Computed values

When an isolated sheet of Sb2 Se3 is calculated with DFT-LDA, the conduction band minimum below the vacuum level is 4.98 eV.